Calculated properties

When Al3GaC2O2 in Fmm2 is calculated with SCAN+rVV10, the excess enthalpy over a mechanical mixture of P-4m2 Al2CO and P-4m2 Ga2CO is -15.76 meV atom⁻¹.